Simulation summary

C<sub>5</sub>H<sub>5</sub>BrClN [Pca2<sub>1</sub>], P = 2 GPa | r2SCAN+D3(BJ) (remark: without LO-TO splitting) | highest zone-center phonon frequency: 3250 cm-1
G-phase MnAl<sub>12</sub>, -1.5% [111] uniaxial strain | MACE-MPA-0 (machine-learned potential) | energy relative to the unstrained cell: 1.402 meV/atom | uniaxial stress, positive in tension: -1.928 GPa
nickel germanate (Ni<sub>2</sub>GeO<sub>4</sub>) [Fd-3m], +3% [110] uniaxial strain | PBEsol+DMFT | largest lasting moment of a d shell in the paramagnet: 1.878 μB | largest instantaneous moment of a d shell: 1.911 μB
USn [I4<sub>1</sub>/amd] | DFT-LDA | density of states within about 0.2 eV of the Fermi level: 2.402 states/eV per atom | mean Fermi velocity: 1.528 10⁵ m/s | spin polarisation near the Fermi level: 52.41 % | largest spin moment on one atom: 1.835 μB